First-principles data

Formula & System & Functional & Remark & Simultaneous adsorption energy of both reactant molecules (below zero when bound) [eV] & ΔE_rxn with reactants and products at infinite separation [eV] \\
\hline
α-cristobalite SiO2(101) with 4.9 Cl per nm² & etch step (*O)3SiCl + HF(g) + NH3(g) → (*O)3SiF + HCl(g) + NH3(g) (HF replacing Cl, with NH3 as the proton's relay), 1.63 nm² cell & HSE06-D3(BJ)//r2SCAN+rVV10 & not checked against measurements & -0.92 & -0.42 \\